Calculated properties

We ran HISS on K₂LiNaSSe (space group No. 25) (remark: doubtful: it includes the strain energy of another functional's geometry) and found that its ΔH_mix relative to K₂Li₂SSe (P4mm) and K₂Na₂SSe (P4mm) is 27.61 meV per atom.

When K₄LiNa₃S₂Se₂ (space group No. 42) is calculated with HSE (remark: doubtful: it includes the strain energy of another functional's geometry), the ΔH_mix relative to K₂Li₂SSe (P4mm) and K₂Na₂SSe (P4mm) is 12.68 meV per atom.

When K4NaLi3S2Se2 (space group Fmm2) is calculated with LDA, the ΔH_mix relative to K₂Li₂SSe (P4mm) and K₂Na₂SSe (P4mm) is 14.40 meV per atom.